| crystal | symmetry | case | functional | remark | isotropic ¹⁷O hyperfine constant A_iso [MHz] | ¹⁷O dipolar hyperfine coupling T (A∥ = a_iso + 2T) [MHz] |
|---|---|---|---|---|---|---|
| polar orthorhombic hafnium oxide | Pca21 | Mg-Si pair (Mg_Hf–Si_Hf), charge -3, spin 1/2, about C1 symmetry, nucleus: O with 3 Hf at 2.07 to 2.14 Å, 2.72 Å from the atom with the most spin | r2SCAN on HSE06 geometries | the electron may be partly the host's own; in a test radical the isotropic part was over 25% off the all-electron value | -42.5 | -3.87 |